{"compound": "Gd1.25La0.75CuO4", "space_group": "I4/mmm", "system": "random alloy", "method": "r²SCAN", "energy of formation [eV per atom]": -2.9}
{"compound": "Nb3MoO8", "space_group": "Cm", "method": "r²SCAN", "energy of formation [eV per atom]": -2.5}
{"compound": "Ni0.917Ca0.083Nb2O6", "space_group": "Pbcn", "system": "random alloy", "method": "r2SCAN+U", "energy of formation [eV per atom]": -2.7}
{"compound": "Au0.746Al0.254", "space_group": "Fm-3m", "system": "configurationally random alloy", "method": "r²SCAN", "remark": "The cell didn't keep the structure that is given, since its atoms lie 0.47 Å (rms) from their sites, so its values are those of a distorted form", "energy of formation [eV per atom]": -0.2}
{"compound": "Ni0.625Zn0.375TiO3", "space_group": "R-3", "system": "configurationally random alloy", "method": "r2SCAN+U", "energy of formation [eV per atom]": -2.5}
{"compound": "Mg0.233Y0.767S", "space_group": "Fm-3m", "system": "configurationally random alloy", "method": "r²SCAN", "energy of formation [eV per atom]": -2.1}
{"compound": "Nb2B3", "space_group": "Cmcm", "method": "r²SCAN", "energy of formation [eV per atom]": -0.8}
{"compound": "Al7S10", "space_group": "R32", "method": "r²SCAN", "energy of formation [eV per atom]": -1.2}
{"compound": "6H-perovskite Ba3BiRu2O9", "method": "r²SCAN", "energy of formation [eV per atom]": -2.0}
{"compound": "SrCoSi", "space_group": "P4/nmm", "method": "r2SCAN+rVV10", "energy of formation [eV per atom]": -0.4}
{"compound": "Ni0.25Mn0.75O", "space_group": "Fm-3m", "system": "configurationally random alloy", "method": "r2SCAN+U", "energy of formation [eV per atom]": -1.8}
{"compound": "β-Sn2P2O7", "method": "r²SCAN", "energy of formation [eV per atom]": -2.1}
{"compound": "Zn2Ti3O8", "space_group": "P4332", "method": "r²SCAN", "energy of formation [eV per atom]": -2.8}
{"compound": "La2CoMnO6", "space_group": "R-3", "method": "r2SCAN+U", "energy of formation [eV per atom]": -2.8}
{"compound": "TiOI", "space_group": "Pmmn", "method": "r2SCAN+U+rVV10", "energy of formation [eV per atom]": -2.2}
{"compound": "YScC", "space_group": "P21/m", "method": "r2SCAN+rVV10", "energy of formation [eV per atom]": -0.5}
{"compound": "Pb0.756Sn0.244Se", "space_group": "Fm-3m", "system": "configurationally random alloy", "method": "r2SCAN+rVV10", "energy of formation [eV per atom]": -0.6}
{"compound": "BiSiTe3", "space_group": "P-31m", "method": "r2SCAN+rVV10", "energy of formation [eV per atom]": -0.2}
{"compound": "In0.633Bi0.367N", "space_group": "P63mc", "system": "configurationally random alloy", "method": "r²SCAN", "remark": "The cell didn't keep the structure that is given, since its atoms moved up to 1.6 Å from their sites, so its values are those of a distorted form", "energy of formation [eV per atom]": 0.3}
{"compound": "AgAl(S0.375Se0.625)2", "space_group": "I-42d", "system": "configurationally random alloy", "method": "r²SCAN", "energy of formation [eV per atom]": -0.8}
{"compound": "HfZrC (23.3% Hf)", "space_group": "Fm-3m", "system": "configurationally random alloy", "method": "r²SCAN", "energy of formation [eV per atom]": -1.0}
{"compound": "NbFeP", "space_group": "Pnma", "method": "r²SCAN", "energy of formation [eV per atom]": -0.8}
{"compound": "V3TeBr4Cl3", "space_group": "P1", "method": "r2SCAN+U+rVV10", "energy of formation [eV per atom]": -1.1}
{"compound": "Ti8S3", "space_group": "C2/m", "method": "r²SCAN", "energy of formation [eV per atom]": -1.0}